Relaxed structures from a DFT study of a Ga vacancy near the interface of pseudomorphic Al0.5Ga0.5N on GaN(0001)

They can include metastable forms and reference structures, such as a clean host or a free molecule. Learned potentials proposed many of the starting structures, and made any amorphous part.

A periodic cell (Al40Ga119N160, charge +2, net moment 1 μB), relaxed in r2SCAN:
319
Lattice="12.7344 0 0 0 11.0283 0 0 0 25.6158" pbc="T T T"
N 3.164 1.836 0.687
N 6.335 1.832 0.743
N 9.518 1.834 0.675
N 12.701 1.845 0.716
N 1.58 4.581 0.694
N 4.747 4.581 0.749
N 7.931 4.588 0.683
N 11.118 4.591 0.72
N 3.169 7.337 0.733
N 6.34 7.343 0.688
N 9.529 7.348 0.723
N 12.712 7.33 0.676
N 4.761 10.115 0.694
N 7.936 10.108 0.726
N 11.107 10.107 0.669
N 1.571 10.108 0.778
Ga 7.938 0.92 1.342
Ga 11.104 0.919 1.32
Ga 1.564 0.966 1.3
Ga 9.521 3.668 1.327
Ga 12.711 3.683 1.343
Ga 1.568 6.414 1.328
Ga 7.933 6.421 1.328
Ga 11.115 6.423 1.335
Ga 3.201 9.169 1.294
Ga 6.35 9.178 1.327
Ga 9.524 9.186 1.332
Ga 12.668 9.16 1.265
Ga 4.739 0.922 1.357
Ga 3.156 3.656 1.366
Ga 6.352 3.673 1.352
Ga 4.766 6.418 1.351
N 1.536 0.931 3.304
N 7.919 0.917 3.303
N 11.1 0.911 3.271
N 6.339 3.672 3.314
N 9.522 3.671 3.291
N 12.712 3.683 3.287
N 1.571 6.422 3.301
N 4.746 6.412 3.321
N 7.933 6.426 3.295
N 11.118 6.434 3.297
N 3.174 9.179 3.317
N 6.337 9.177 3.297
N 9.522 9.185 3.294
N 12.682 9.167 3.285
N 4.708 0.921 3.352
N 3.145 3.613 3.365
Ga 1.551 10.107 3.491
Ga 6.334 1.838 3.936
Ga 9.518 1.837 3.929
Ga 1.559 4.578 3.942
Ga 4.741 4.564 3.946
Ga 7.937 4.589 3.931
Ga 11.116 4.587 3.921
Ga 3.158 7.33 3.922
Ga 6.347 7.336 3.929
Ga 9.523 7.348 3.919
Ga 12.709 7.326 3.908
Ga 4.773 10.11 3.926
Ga 7.933 10.109 3.912
Ga 11.097 10.123 3.899
Ga 3.094 1.777 4.027
Ga 12.663 1.852 3.979
N 12.609 1.912 5.844
N 6.324 1.84 5.897
N 9.499 1.837 5.883
N 4.716 4.543 5.911
N 1.574 4.61 5.899
N 7.932 4.593 5.891
N 11.111 4.627 5.877
N 6.343 7.335 5.893
N 0.001 7.366 5.876
N 3.157 7.374 5.891
N 9.529 7.369 5.885
N 4.798 10.114 5.889
N 7.938 10.121 5.877
N 11.112 10.129 5.861
N 3.025 1.683 6.161
Ga 7.94 0.931 6.53
Ga 11.151 0.968 6.494
Ga 6.352 3.674 6.541
Ga 9.538 3.673 6.51
Ga 12.705 3.657 6.491
Ga 1.578 6.429 6.547
Ga 4.775 6.385 6.535
Ga 7.95 6.422 6.527
Ga 11.094 6.415 6.525
Ga 6.406 9.165 6.534
Ga 9.498 9.199 6.522
Ga 4.809 0.894 6.593
Ga 3.105 3.663 6.597
Ga 3.429 9.089 6.636
Ga 12.439 9.064 6.614
N 2.119 0.74 6.805
N 1.813 0.946 8.209
N 4.846 0.92 8.518
N 7.992 0.926 8.483
N 11.178 0.927 8.453
N 0.023 3.708 8.456
N 3.207 3.714 8.522
N 6.384 3.687 8.492
N 9.569 3.689 8.467
N 4.789 6.446 8.483
N 7.975 6.443 8.478
N 1.606 6.451 8.486
N 11.162 6.457 8.475
N 0.032 9.222 8.457
N 3.228 9.187 8.499
N 6.392 9.194 8.481
N 9.574 9.203 8.473
Ga 0.041 1.865 8.989
Ga 3.292 1.89 9.132
Ga 6.426 1.857 9.149
Ga 9.585 1.856 9.11
Ga 1.599 4.61 9.137
Ga 4.808 4.615 9.146
Ga 7.984 4.606 9.122
Ga 11.156 4.604 9.113
Ga 0.021 7.349 9.139
Ga 6.391 7.357 9.13
Ga 9.561 7.363 9.127
Ga 1.642 10.141 9.055
Ga 7.983 10.123 9.132
Ga 11.143 10.149 9.129
Ga 3.198 7.33 9.155
Ga 4.836 10.127 9.167
N 0.054 1.833 10.973
N 1.615 10.136 11.003
N 3.215 1.849 11.058
N 6.396 1.849 11.091
N 9.584 1.849 11.058
N 1.613 4.612 11.075
N 4.796 4.607 11.089
N 7.983 4.606 11.069
N 11.163 4.603 11.063
N 0.022 7.371 11.067
N 3.198 7.361 11.086
N 6.387 7.362 11.073
N 9.567 7.361 11.073
N 4.803 10.117 11.089
N 7.978 10.116 11.077
N 11.167 10.119 11.058
Ga 1.619 0.935 11.694
Ga 4.805 0.93 11.733
Ga 7.994 0.929 11.717
Ga 11.182 0.937 11.688
Ga 0.023 3.673 11.682
Ga 3.202 3.691 11.725
Ga 6.394 3.69 11.723
Ga 9.571 3.685 11.718
Ga 1.604 6.442 11.735
Ga 4.799 6.445 11.727
Ga 7.977 6.439 11.726
Ga 11.16 6.441 11.71
Ga 0.025 9.21 11.705
Ga 3.2 9.207 11.705
Ga 6.394 9.192 11.737
Ga 9.573 9.198 11.714
N 1.64 0.944 13.636
N 0.047 3.693 13.633
N 3.224 9.22 13.647
N 4.76 0.91 13.683
N 8.011 0.944 13.659
N 11.137 0.913 13.653
N 3.167 3.664 13.679
N 6.414 3.704 13.665
N 9.536 3.666 13.675
N 1.573 6.423 13.683
N 7.943 6.423 13.683
N 4.82 6.462 13.666
N 11.191 6.459 13.653
N 6.352 9.179 13.688
N 9.601 9.217 13.655
N 12.725 9.185 13.661
Ga 0.018 1.845 14.276
Al 3.198 1.845 14.269
Ga 6.387 1.847 14.286
Al 9.572 1.846 14.262
Al 1.602 4.598 14.264
Ga 4.79 4.603 14.288
Al 7.976 4.603 14.272
Ga 11.162 4.6 14.274
Al 0.013 7.363 14.266
Ga 3.196 7.363 14.285
Al 6.382 7.359 14.278
Ga 9.568 7.36 14.283
Ga 1.607 10.121 14.282
Al 4.788 10.116 14.271
Ga 7.978 10.118 14.287
Al 11.161 10.121 14.258
N 3.156 1.823 16.158
N 9.53 1.823 16.154
N 0.04 1.86 16.229
N 6.405 1.859 16.237
N 1.564 4.58 16.155
N 4.811 4.617 16.239
N 7.935 4.581 16.162
N 11.183 4.617 16.228
N 6.342 7.337 16.166
N 12.709 7.342 16.157
N 3.219 7.377 16.236
N 9.589 7.375 16.235
N 1.629 10.133 16.232
N 4.748 10.094 16.16
N 7.997 10.131 16.237
N 11.12 10.097 16.151
Al 1.603 0.927 16.806
Ga 4.774 0.918 16.811
Al 7.973 0.927 16.803
Ga 11.143 0.919 16.808
Al 0.011 3.683 16.802
Ga 3.18 3.675 16.809
Al 6.379 3.683 16.805
Ga 9.552 3.675 16.806
Ga 1.589 6.433 16.808
Al 4.785 6.441 16.807
Ga 7.959 6.433 16.812
Al 11.155 6.44 16.802
Al 3.194 9.198 16.808
Ga 6.365 9.191 16.812
Al 9.565 9.199 16.802
Ga 12.733 9.192 16.809
N 1.627 0.941 18.699
N 7.994 0.942 18.696
N 0.035 3.697 18.695
N 6.401 3.699 18.697
N 4.808 6.456 18.7
N 11.179 6.456 18.695
N 3.217 9.213 18.701
N 9.587 9.214 18.696
N 4.742 0.903 18.769
N 11.112 0.903 18.766
N 3.151 3.659 18.767
N 9.519 3.66 18.764
N 1.56 6.417 18.767
N 7.927 6.417 18.768
N 6.334 9.175 18.769
N 12.703 9.175 18.767
Ga 0.007 1.845 19.337
Al 3.178 1.837 19.338
Ga 6.374 1.845 19.335
Al 9.545 1.838 19.334
Al 1.586 4.594 19.334
Ga 4.782 4.601 19.337
Al 7.953 4.594 19.335
Ga 11.149 4.601 19.333
Ga 3.19 7.359 19.339
Al 6.361 7.352 19.337
Ga 9.558 7.359 19.333
Al 12.729 7.352 19.335
Ga 1.599 10.116 19.34
Al 4.769 10.109 19.339
Ga 7.966 10.117 19.334
Al 11.138 10.109 19.336
N 3.139 1.817 21.234
N 9.506 1.817 21.227
N 1.55 4.574 21.229
N 7.914 4.573 21.23
N 6.323 7.331 21.232
N 12.693 7.332 21.232
N 4.731 10.088 21.235
N 11.101 10.087 21.231
N 0.025 1.856 21.302
N 6.389 1.857 21.3
N 4.798 4.612 21.301
N 11.166 4.613 21.297
N 3.208 7.371 21.307
N 9.573 7.37 21.297
N 1.616 10.127 21.307
N 7.981 10.128 21.299
Al 1.588 0.921 21.869
Ga 4.76 0.915 21.863
Al 7.952 0.922 21.864
Ga 11.123 0.915 21.857
Ga 3.167 3.672 21.863
Al 6.361 3.678 21.868
Ga 9.532 3.671 21.859
Al 12.73 3.681 21.862
Ga 1.576 6.425 21.862
Al 4.772 6.432 21.867
Ga 7.941 6.427 21.861
Al 11.136 6.435 21.86
Al 3.18 9.192 21.872
Ga 6.351 9.184 21.863
Al 9.544 9.191 21.86
Ga 12.718 9.185 21.864
N 1.613 0.936 23.776
N 4.726 0.898 23.83
N 7.974 0.938 23.764
N 11.089 0.899 23.821
N 0.023 3.698 23.762
N 3.135 3.652 23.829
N 6.384 3.693 23.77
N 9.499 3.655 23.823
N 1.545 6.406 23.83
N 4.797 6.445 23.77
N 7.908 6.41 23.827
N 11.162 6.451 23.759
N 3.204 9.209 23.782
N 6.316 9.166 23.831
N 9.568 9.207 23.759
N 12.688 9.168 23.839
Al 3.171 1.837 24.392
Ga 6.354 1.838 24.393
Al 9.527 1.837 24.389
Ga 12.714 1.844 24.372
Al 1.578 4.585 24.399
Ga 4.762 4.59 24.396
Al 7.939 4.59 24.394
Ga 11.128 4.595 24.379
Ga 3.175 7.342 24.379
Al 6.349 7.345 24.395
Al 12.716 7.338 24.383
Ga 9.538 7.351 24.378
Ga 1.58 10.111 24.387
Al 4.764 10.111 24.394
Ga 7.947 10.111 24.381
Al 11.115 10.108 24.379

A periodic cell (Al40Ga119N160, charge +2, net moment 1 μB), relaxed in r2SCAN:
319
Lattice="12.7344 0 0 0 11.0283 0 0 0 25.6158" pbc="T T T"
N 0.001 1.841 0.724
N 3.182 1.838 0.681
N 6.37 1.84 0.721
N 9.547 1.839 0.676
N 1.591 4.598 0.674
N 4.779 4.597 0.721
N 7.957 4.594 0.679
N 11.141 4.598 0.72
N 12.732 7.35 0.676
N 3.186 7.351 0.72
N 6.366 7.351 0.678
N 9.552 7.354 0.723
N 1.594 10.11 0.725
N 4.777 10.107 0.673
N 7.961 10.111 0.723
N 11.138 10.107 0.673
Ga 1.598 0.923 1.324
Ga 4.777 0.913 1.319
Ga 7.967 0.922 1.339
Ga 11.134 0.914 1.317
Ga 0.007 3.687 1.329
Ga 3.181 3.68 1.319
Ga 6.376 3.679 1.341
Ga 9.547 3.674 1.328
Ga 1.589 6.433 1.327
Ga 4.785 6.436 1.34
Ga 7.956 6.429 1.329
Ga 11.149 6.437 1.339
Ga 3.197 9.19 1.33
Ga 6.366 9.186 1.328
Ga 9.557 9.193 1.34
Ga 12.726 9.185 1.317
N 1.59 0.922 3.307
N 4.774 0.915 3.282
N 7.958 0.921 3.298
N 11.133 0.915 3.279
N 0.001 3.688 3.286
N 3.176 3.683 3.282
N 6.365 3.677 3.3
N 9.547 3.676 3.292
N 1.588 6.438 3.292
N 4.776 6.435 3.298
N 7.955 6.432 3.291
N 11.142 6.438 3.298
N 3.191 9.191 3.286
N 6.364 9.189 3.292
N 9.55 9.193 3.298
N 12.724 9.19 3.28
Ga 3.181 1.84 3.89
Ga 6.362 1.837 3.924
Ga 9.547 1.839 3.927
Ga 12.725 1.843 3.882
Ga 1.588 4.602 3.926
Ga 4.771 4.596 3.924
Ga 7.956 4.596 3.932
Ga 11.137 4.598 3.923
Ga 3.182 7.354 3.924
Ga 6.366 7.352 3.93
Ga 9.544 7.352 3.926
Ga 12.73 7.356 3.928
Ga 1.589 10.107 3.882
Ga 4.776 10.109 3.926
Ga 7.954 10.109 3.926
Ga 11.137 10.111 3.926
N 3.375 1.953 5.816
N 12.528 1.963 5.807
N 1.593 9.875 5.808
N 6.369 1.839 5.884
N 9.541 1.841 5.886
N 1.589 4.611 5.887
N 4.776 4.6 5.885
N 7.956 4.595 5.888
N 11.133 4.606 5.884
N 3.188 7.348 5.885
N 6.369 7.352 5.887
N 9.544 7.354 5.884
N 12.727 7.352 5.887
N 4.784 10.106 5.887
N 7.956 10.11 5.885
N 11.132 10.108 5.887
Ga 7.957 0.913 6.532
Ga 6.368 3.676 6.529
Ga 9.547 3.679 6.529
Ga 4.785 6.437 6.532
Ga 7.958 6.431 6.529
Ga 11.129 6.44 6.532
Ga 1.591 6.45 6.531
Ga 6.378 9.184 6.531
Ga 9.539 9.185 6.531
Ga 4.807 0.888 6.553
Ga 11.108 0.892 6.551
Ga 0.004 3.728 6.55
Ga 3.172 3.725 6.553
Ga 3.228 9.177 6.551
Ga 12.689 9.182 6.552
N 4.782 0.916 8.488
N 7.956 0.918 8.482
N 11.132 0.917 8.486
N 3.182 3.69 8.488
N 6.364 3.676 8.482
N 9.548 3.678 8.479
N 12.73 3.69 8.488
N 1.589 6.437 8.482
N 4.776 6.436 8.483
N 7.957 6.435 8.48
N 11.136 6.438 8.482
N 3.19 9.187 8.489
N 6.365 9.192 8.482
N 9.548 9.193 8.483
N 12.724 9.189 8.487
N 1.591 0.923 8.734
Ga 6.374 1.842 9.132
Ga 9.539 1.844 9.129
Ga 3.228 1.867 9.134
Ga 12.687 1.867 9.133
Ga 1.59 4.604 9.139
Ga 4.782 4.603 9.132
Ga 7.957 4.599 9.124
Ga 11.128 4.604 9.131
Ga 3.185 7.343 9.133
Ga 12.728 7.346 9.13
Ga 6.369 7.355 9.127
Ga 9.543 7.355 9.129
Ga 1.589 10.06 9.134
Ga 4.781 10.107 9.14
Ga 7.955 10.109 9.131
Ga 11.135 10.109 9.139
N 3.192 1.846 11.082
N 6.364 1.839 11.08
N 9.549 1.842 11.074
N 12.723 1.844 11.086
N 1.592 4.6 11.08
N 4.772 4.597 11.08
N 7.959 4.598 11.072
N 11.136 4.597 11.079
N -0.001 7.354 11.075
N 3.18 7.351 11.081
N 6.368 7.356 11.074
N 9.545 7.354 11.079
N 1.588 10.102 11.086
N 4.777 10.112 11.081
N 7.954 10.11 11.08
N 11.141 10.113 11.08
Ga 1.592 0.922 11.713
Ga 4.779 0.918 11.734
Ga 7.959 0.921 11.719
Ga 11.133 0.918 11.732
Ga 3.182 3.685 11.733
Ga 6.369 3.679 11.717
Ga 9.545 3.678 11.728
Ga 12.732 3.686 11.722
Ga 1.588 6.437 11.731
Ga 4.778 6.437 11.719
Ga 7.955 6.433 11.727
Ga 11.139 6.437 11.718
Ga 3.189 9.189 11.723
Ga 6.367 9.189 11.73
Ga 9.547 9.191 11.719
Ga 12.725 9.187 11.733
N 1.622 0.939 13.658
N 4.744 0.903 13.688
N 7.989 0.939 13.663
N 11.11 0.903 13.688
N 0.029 3.697 13.665
N 3.151 3.661 13.688
N 6.397 3.696 13.663
N 9.518 3.66 13.686
N 1.559 6.418 13.688
N 7.926 6.417 13.685
N 4.806 6.453 13.664
N 11.172 6.454 13.663
N 3.214 9.21 13.665
N 6.335 9.174 13.687
N 9.58 9.21 13.664
N 12.701 9.174 13.688
Ga 0 1.84 14.286
Al 3.182 1.84 14.274
Ga 6.368 1.841 14.288
Al 9.549 1.841 14.274
Al 1.59 4.598 14.275
Ga 4.777 4.598 14.288
Al 7.958 4.597 14.273
Ga 11.141 4.598 14.287
Ga 3.184 7.354 14.289
Al 6.367 7.353 14.274
Ga 9.55 7.354 14.287
Al 12.733 7.353 14.275
Ga 1.592 10.112 14.287
Al 4.775 10.11 14.275
Ga 7.959 10.112 14.288
Al 11.14 10.111 14.275
N 3.149 1.82 16.165
N 9.517 1.82 16.165
N 0.029 1.856 16.239
N 6.396 1.856 16.241
N 1.558 4.577 16.166
N 4.804 4.613 16.24
N 7.925 4.577 16.165
N 11.171 4.613 16.24
N 6.333 7.334 16.165
N 12.7 7.334 16.166
N 3.212 7.37 16.241
N 9.579 7.37 16.24
N 1.62 10.128 16.239
N 4.742 10.091 16.166
N 7.987 10.127 16.241
N 11.109 10.091 16.166
Al 1.595 0.923 16.807
Ga 4.766 0.915 16.811
Al 7.963 0.922 16.806
Ga 11.134 0.915 16.811
Al 0.004 3.679 16.806
Ga 3.175 3.672 16.811
Al 6.371 3.68 16.806
Ga 9.541 3.672 16.811
Ga 1.583 6.429 16.811
Al 4.779 6.437 16.807
Ga 7.95 6.429 16.811
Al 11.146 6.437 16.806
Al 3.187 9.194 16.807
Ga 6.358 9.186 16.811
Al 9.554 9.193 16.806
Ga 12.726 9.187 16.811
N 1.626 0.94 18.7
N 7.993 0.94 18.699
N 0.034 3.696 18.699
N 6.401 3.696 18.699
N 4.81 6.453 18.7
N 11.177 6.454 18.699
N 3.218 9.211 18.7
N 9.585 9.211 18.699
N 4.743 0.901 18.769
N 11.11 0.901 18.769
N 3.151 3.658 18.769
N 9.518 3.658 18.769
N 1.559 6.415 18.769
N 7.927 6.415 18.768
N 6.335 9.172 18.769
N 12.702 9.172 18.769
Ga 0.007 1.842 19.335
Al 3.179 1.835 19.334
Ga 6.374 1.842 19.334
Al 9.546 1.836 19.334
Al 1.587 4.592 19.334
Ga 4.782 4.599 19.334
Al 7.954 4.593 19.334
Ga 11.149 4.599 19.334
Al 6.363 7.349 19.334
Al 12.729 7.35 19.334
Ga 3.191 7.356 19.334
Ga 9.557 7.356 19.334
Ga 1.599 10.114 19.335
Al 4.771 10.107 19.334
Ga 7.966 10.113 19.334
Al 11.138 10.107 19.334
N 3.148 1.817 21.229
N 9.515 1.817 21.228
N 1.557 4.574 21.229
N 7.924 4.574 21.228
N 6.332 7.331 21.228
N 12.699 7.332 21.228
N 4.74 10.088 21.229
N 11.107 10.088 21.229
N 0.031 1.855 21.299
N 6.398 1.855 21.299
N 4.807 4.612 21.299
N 11.174 4.612 21.298
N 3.215 7.37 21.298
N 9.582 7.369 21.298
N 1.623 10.127 21.299
N 7.99 10.127 21.298
Al 1.596 0.921 21.86
Ga 4.768 0.914 21.858
Al 7.963 0.92 21.859
Ga 11.134 0.914 21.857
Al 0.004 3.678 21.86
Ga 3.176 3.671 21.858
Al 6.372 3.678 21.859
Ga 9.542 3.671 21.857
Ga 1.584 6.428 21.856
Al 4.78 6.435 21.859
Ga 7.951 6.427 21.858
Al 11.147 6.435 21.859
Al 3.188 9.192 21.86
Ga 6.36 9.184 21.857
Al 9.555 9.191 21.859
Ga 12.726 9.185 21.857
N 1.627 0.94 23.762
N 4.741 0.899 23.824
N 7.994 0.939 23.759
N 11.107 0.899 23.824
N 0.034 3.697 23.761
N 3.15 3.656 23.824
N 6.403 3.696 23.76
N 9.515 3.656 23.823
N 1.557 6.414 23.821
N 7.925 6.412 23.824
N 4.811 6.453 23.76
N 11.177 6.454 23.759
N 3.219 9.21 23.761
N 6.334 9.169 23.822
N 9.585 9.21 23.759
N 12.7 9.17 23.824
Ga 0.002 1.841 24.376
Al 3.181 1.837 24.386
Ga 6.372 1.84 24.376
Al 9.546 1.837 24.386
Al 1.589 4.595 24.384
Ga 4.781 4.597 24.376
Al 7.956 4.593 24.388
Ga 11.144 4.598 24.376
Al 6.365 7.35 24.388
Al 12.731 7.349 24.385
Ga 3.188 7.352 24.376
Ga 9.554 7.354 24.378
Ga 1.595 10.11 24.376
Al 4.775 10.106 24.384
Ga 7.963 10.11 24.378
Al 11.138 10.107 24.384

A periodic cell (Al40Ga119N160, net moment 3 μB), relaxed in r2SCAN:
319
Lattice="12.7344 0 0 0 11.0283 0 0 0 25.6158" pbc="T T T"
N 0 1.841 0.725
N 3.182 1.839 0.679
N 6.369 1.84 0.727
N 9.547 1.838 0.681
N 1.589 4.598 0.678
N 4.777 4.597 0.727
N 7.956 4.594 0.684
N 11.142 4.597 0.727
N 3.185 7.353 0.726
N 6.365 7.351 0.683
N 9.552 7.353 0.728
N 12.732 7.351 0.681
N 1.593 10.11 0.725
N 4.775 10.108 0.678
N 7.96 10.111 0.728
N 11.138 10.108 0.678
Ga 1.596 0.923 1.339
Ga 4.771 0.915 1.333
Ga 11.135 0.915 1.334
Ga 0.005 3.682 1.346
Ga 3.177 3.676 1.334
Ga 9.545 3.673 1.34
Ga 1.586 6.433 1.339
Ga 7.953 6.43 1.339
Ga 3.19 9.194 1.345
Ga 6.361 9.187 1.338
Ga 12.726 9.188 1.333
Ga 7.963 0.923 1.351
Ga 6.371 3.679 1.352
Ga 4.78 6.437 1.352
Ga 11.147 6.437 1.352
Ga 9.555 9.193 1.351
N 1.592 0.922 3.299
N 4.772 0.915 3.29
N 7.96 0.92 3.306
N 11.14 0.915 3.29
N 0.004 3.681 3.297
N 3.177 3.679 3.29
N 6.366 3.676 3.308
N 9.55 3.674 3.3
N 1.589 6.438 3.3
N 4.775 6.435 3.306
N 7.956 6.43 3.299
N 11.144 6.435 3.306
N 3.188 9.195 3.297
N 6.365 9.188 3.298
N 9.551 9.19 3.305
N 12.728 9.192 3.289
Ga 0.007 1.834 3.922
Ga 3.175 1.835 3.924
Ga 6.362 1.835 3.935
Ga 9.554 1.836 3.939
Ga 1.591 4.6 3.936
Ga 4.769 4.594 3.935
Ga 7.959 4.593 3.938
Ga 11.145 4.593 3.936
Ga -0.001 7.359 3.939
Ga 3.182 7.358 3.935
Ga 6.367 7.351 3.937
Ga 9.549 7.35 3.934
Ga 1.59 10.12 3.92
Ga 4.776 10.11 3.935
Ga 7.957 10.108 3.933
Ga 11.142 10.11 3.935
N 3.344 1.933 5.835
N 12.576 1.931 5.835
N 1.591 9.927 5.833
N 6.371 1.834 5.894
N 9.545 1.834 5.896
N 1.591 4.612 5.894
N 4.776 4.602 5.894
N 7.958 4.591 5.896
N 11.139 4.601 5.894
N 3.19 7.353 5.895
N 6.37 7.351 5.894
N 9.545 7.35 5.893
N 12.726 7.352 5.897
N 4.786 10.105 5.893
N 7.958 10.107 5.893
N 11.132 10.105 5.894
Ga 4.784 0.897 6.546
Ga 7.958 0.913 6.531
Ga 11.136 0.898 6.545
Ga 0.014 3.696 6.545
Ga 3.167 3.699 6.545
Ga 6.363 3.672 6.527
Ga 9.553 3.672 6.527
Ga 1.591 6.449 6.529
Ga 4.779 6.436 6.532
Ga 7.958 6.428 6.529
Ga 11.135 6.435 6.531
Ga 3.207 9.198 6.546
Ga 6.373 9.186 6.531
Ga 9.543 9.185 6.53
Ga 12.709 9.197 6.546
N 4.783 0.915 8.49
N 7.957 0.917 8.489
N 11.132 0.915 8.49
N 3.184 3.688 8.49
N 6.366 3.675 8.487
N 9.549 3.675 8.485
N 12.731 3.688 8.492
N 1.591 6.436 8.487
N 4.777 6.434 8.489
N 7.958 6.432 8.485
N 11.137 6.434 8.489
N 3.191 9.185 8.493
N 6.367 9.19 8.487
N 9.548 9.19 8.489
N 12.725 9.185 8.491
N 1.59 0.92 8.656
Ga 3.196 1.847 9.1
Ga 6.369 1.838 9.124
Ga 9.546 1.839 9.122
Ga 12.719 1.846 9.103
Ga 1.591 4.599 9.127
Ga 4.778 4.598 9.124
Ga 7.959 4.595 9.118
Ga 11.135 4.598 9.124
Ga 3.183 7.348 9.125
Ga 12.732 7.349 9.123
Ga 6.369 7.353 9.122
Ga 9.546 7.352 9.124
Ga 1.589 10.094 9.104
Ga 4.778 10.109 9.129
Ga 7.957 10.108 9.125
Ga 11.14 10.109 9.129
N 3.192 1.844 11.074
N 6.365 1.837 11.082
N 9.549 1.84 11.076
N 12.722 1.842 11.08
N 1.592 4.598 11.079
N 4.774 4.595 11.082
N 7.96 4.596 11.075
N 11.136 4.595 11.082
N 3.181 7.349 11.082
N -0.001 7.352 11.077
N 6.369 7.354 11.077
N 9.546 7.351 11.082
N 1.588 10.098 11.08
N 4.778 10.11 11.08
N 7.955 10.108 11.083
N 11.142 10.11 11.08
Ga 1.591 0.92 11.688
Ga 4.773 0.919 11.719
Ga 7.959 0.92 11.71
Ga 11.138 0.919 11.719
Ga 3.182 3.676 11.719
Ga 6.368 3.677 11.709
Ga 9.546 3.675 11.72
Ga 12.732 3.678 11.708
Ga 1.588 6.433 11.721
Ga 4.777 6.434 11.71
Ga 7.955 6.431 11.72
Ga 11.141 6.434 11.71
Ga 3.184 9.19 11.709
Ga 6.365 9.189 11.722
Ga 9.55 9.191 11.711
Ga 12.731 9.188 11.72
N 1.622 0.938 13.651
N 4.744 0.901 13.686
N 7.989 0.938 13.663
N 11.109 0.901 13.686
N 0.03 3.696 13.662
N 3.151 3.659 13.685
N 6.398 3.695 13.662
N 9.518 3.658 13.686
N 1.559 6.416 13.687
N 7.926 6.415 13.686
N 4.806 6.452 13.663
N 11.172 6.452 13.663
N 3.215 9.209 13.662
N 6.335 9.172 13.687
N 9.581 9.209 13.663
N 12.701 9.172 13.686
Ga 0.002 1.838 14.274
Al 3.181 1.838 14.262
Ga 6.367 1.839 14.279
Al 9.55 1.839 14.267
Al 1.591 4.596 14.266
Ga 4.776 4.596 14.279
Al 7.958 4.595 14.267
Ga 11.142 4.596 14.279
Al -0.001 7.353 14.267
Ga 3.184 7.354 14.279
Al 6.367 7.352 14.268
Ga 9.55 7.353 14.28
Ga 1.592 10.113 14.274
Al 4.775 10.11 14.267
Ga 7.959 10.111 14.28
Al 11.142 10.11 14.267
N 3.149 1.819 16.159
N 9.517 1.819 16.162
N 0.029 1.856 16.235
N 6.396 1.856 16.237
N 1.558 4.577 16.161
N 4.804 4.613 16.237
N 7.925 4.576 16.162
N 11.171 4.613 16.237
N 6.333 7.333 16.163
N 12.7 7.334 16.162
N 3.212 7.37 16.238
N 9.579 7.37 16.238
N 1.62 10.128 16.235
N 4.741 10.091 16.162
N 7.987 10.127 16.238
N 11.108 10.091 16.162
Al 1.595 0.922 16.8
Ga 4.766 0.915 16.805
Al 7.962 0.922 16.802
Ga 11.134 0.915 16.805
Al 0.003 3.679 16.801
Ga 3.174 3.671 16.805
Al 6.37 3.679 16.802
Ga 9.542 3.672 16.807
Ga 1.583 6.429 16.806
Al 4.779 6.436 16.802
Ga 7.95 6.429 16.807
Al 11.146 6.436 16.802
Al 3.186 9.194 16.801
Ga 6.358 9.186 16.807
Al 9.554 9.193 16.802
Ga 12.726 9.187 16.805
N 1.626 0.94 18.694
N 7.993 0.94 18.696
N 0.034 3.697 18.695
N 6.401 3.697 18.696
N 4.809 6.454 18.695
N 11.176 6.454 18.695
N 3.217 9.211 18.695
N 9.585 9.211 18.696
N 4.742 0.901 18.765
N 11.11 0.901 18.765
N 3.15 3.658 18.765
N 9.518 3.658 18.766
N 1.559 6.415 18.765
N 7.926 6.415 18.766
N 6.334 9.172 18.766
N 12.701 9.172 18.765
Ga 0.007 1.843 19.335
Al 3.178 1.836 19.334
Ga 6.374 1.843 19.335
Al 9.545 1.836 19.334
Al 1.586 4.593 19.334
Ga 4.782 4.6 19.335
Al 7.954 4.593 19.335
Ga 11.149 4.6 19.335
Ga 3.19 7.357 19.335
Al 6.362 7.35 19.335
Ga 9.557 7.357 19.336
Al 12.729 7.35 19.334
Ga 1.598 10.114 19.335
Al 4.77 10.107 19.334
Ga 7.966 10.114 19.335
Al 11.137 10.107 19.334
N 3.147 1.818 21.226
N 9.514 1.818 21.226
N 1.555 4.575 21.226
N 7.923 4.575 21.227
N 6.331 7.332 21.226
N 12.698 7.332 21.226
N 4.739 10.089 21.226
N 11.106 10.089 21.226
N 0.03 1.857 21.296
N 6.398 1.857 21.296
N 4.806 4.614 21.296
N 11.173 4.614 21.296
N 3.214 7.371 21.296
N 9.581 7.371 21.297
N 1.622 10.128 21.296
N 7.989 10.128 21.296
Al 1.595 0.922 21.865
Ga 4.766 0.915 21.864
Al 7.963 0.922 21.866
Ga 11.133 0.915 21.864
Al 0.003 3.68 21.866
Ga 3.174 3.672 21.865
Al 6.371 3.679 21.867
Ga 9.541 3.672 21.866
Ga 1.582 6.429 21.864
Al 4.779 6.437 21.866
Ga 7.949 6.428 21.866
Al 11.146 6.437 21.866
Al 3.187 9.193 21.866
Ga 6.358 9.185 21.865
Al 9.554 9.193 21.866
Ga 12.724 9.186 21.864
N 1.627 0.941 23.76
N 4.741 0.9 23.823
N 7.994 0.94 23.761
N 11.107 0.9 23.823
N 0.035 3.698 23.76
N 3.149 3.658 23.823
N 6.403 3.698 23.761
N 9.515 3.657 23.824
N 1.557 6.415 23.822
N 7.924 6.413 23.825
N 4.811 6.455 23.761
N 11.177 6.455 23.761
N 3.219 9.211 23.76
N 6.333 9.17 23.823
N 9.585 9.211 23.76
N 12.699 9.171 23.823
Ga 0.004 1.842 24.389
Al 3.18 1.838 24.397
Ga 6.372 1.842 24.391
Al 9.547 1.837 24.399
Al 1.588 4.596 24.397
Ga 4.78 4.599 24.391
Al 7.955 4.594 24.401
Ga 11.146 4.599 24.391
Ga 3.188 7.355 24.39
Al 6.364 7.351 24.4
Ga 9.555 7.356 24.392
Al 12.731 7.351 24.398
Ga 1.596 10.112 24.388
Al 4.773 10.108 24.397
Ga 7.963 10.113 24.392
Al 11.138 10.108 24.397
